- clean Ru(0001) surface, bis(ethylcyclopentadienyl)ruthenium adsorbed on a full inhibitor layer of (dimethylamino)dimethyl(octyl)silane (bound by SiMe2(nOct)(NMe2) → SiC12H28N* + ½ H2; 1.9 per nm²), 1.57 nm² surface unit cell: transition-state theory on optB88-vdW//r2SCAN+rVV10 (remark: not checked against measurements; the inhibitors move aside, over an unknown barrier; with estimated vibrations) Arrhenius activation energy for molecular desorption (250 °C) 1.35 eV, common logarithm of k_des in s⁻¹ for the molecularly adsorbed species leaving intact at 150 °C 2.1, common logarithm of k_des in s⁻¹ for the molecularly adsorbed species leaving intact at 250 °C 5.2, common logarithm of k_des in s⁻¹ for the molecularly adsorbed species leaving intact at 350 °C 7.3
- bare Cu(111), MoO2Cl2 adsorbed on a full inhibitor layer of acetic acid (bound by AcOH → C2H3O2* + ½ H2; 6.7 per nm²), less one molecule per cell,, 1.48 nm² cell, gas at 10 Pa: transition-state theory on rev-vdW-DF2//r2SCAN+rVV10 (remark: not checked against measurements; a small barrier may precede the bound state; the inhibitors move aside, over an unknown barrier; with estimated vibrations) log10 θ_mol,eq (fractional, non-reactive) at 400 °C -6.8
- α-cristobalite SiO2(101) with 4.9 OCH3 per nm², reaction RuO4 → RuO4* (with its Ru=O added across a bond of the surface's Si, which opens), 1.63 nm² cell: HSE06-D3(BJ)//r2SCAN+rVV10 (remark: not checked against measurements; the product is barely a minimum) ΔEr for forming the adsorbed products from the non-interacting reactants 1.67 eV
- bare amorphous HfO2 surface, reaction Hf(NMe2)4 → Hf(NMe2)3* + NMe2* (Hf(NMe2)4 = tetrakis(dimethylamido)hafnium) at a full inhibitor layer of butanethiol (bound by BuSH → C4H9S* + H*; 0.8 per nm²), 1.19 nm² periodic slab, gas held at 10 Pa: transition-state theory on HSE06-D3(BJ)//r2SCAN+rVV10 (remark: not checked against measurements; an unconfirmed saddle; one patch of a glass that a learned potential made; with estimated vibrations) Arrhenius activation energy for reaction from the adsorbed state (250 °C) 1.32 eV, log10 of the rate constant from the adsorbed state in s⁻¹ at 250 °C 0.4, log10(k_−1/s⁻¹) for the reverse step at 250 °C 8.5, log10 of the gross forward rate per site in s⁻¹ at 250 °C, not corrected for the reverse reaction 0.4